DFT results

[r²SCAN] cubic silicon [Fd-3m, no. 227], stretched along [110], otherwise unconstrained: shortest interatomic distance d(Si–Si) at the highest stress for pairs that were neighbours before straining = 2.34 Å, largest separation of initially neighboring silicon atoms at the highest stress reached = 2.60 Å